Calculated properties

HfSiO<sub>4</sub> (space group I4<sub>1</sub>/amd), substitutional B on the Si site next to substitutional Ti on the Hf site, charge -1, C2v symmetry; RPBE at r2SCAN's lattice; average distance between the defect B atom and 4 neighboring O atoms 1.503 angstrom